Calculated properties

## BaVO₃ (space group Pm-3m)
r2SCAN+U results
vanadium site moment: 0.94 Bohr magnetons
oxygen site moment: -0.07 Bohr magnetons